Calculated properties

Compound & Case & Theory & Result \\
\hline
D019 MoCo$_3$ & substitutional Sb on the Mo site, 1 out of 6 & r2SCAN+rVV10 & density of states within about 0.4 eV of the Fermi level 0.765 states/eV per atom; spin polarisation near the Fermi level -14.05 %; net spin moment of the cell 10.66 μB; largest spin moment on one atom 0.825 μB \\
L12 VIr$_3$ & substitutional Li on the vanadium site, 1 out of 8 & PBEsol & density of states within about 0.4 eV of the Fermi level 0.647 states/eV per atom \\